With r2SCAN meta-GGA, we obtain for hexagonal CoIr₅ (P6̄2m) a total magnetic moment per atom of 0.00 μ_B/atom.